r²SCAN run on an extra Mo atom in amorphous TeO2, charge +4, mean over cells' lowest sites (remark: this method missed its lab check; a learned potential made the glass) finished: nearest-neighbor distance of Mo = 1.73 angstrom